First-principles data

Compound  Space group  Method  Energy above hull [meV/atom]  Cohesive energy [eV/atom]  Density [g/cm³]
silver monofluorophosphate  C2/c  r²SCAN  4  4.23  5.54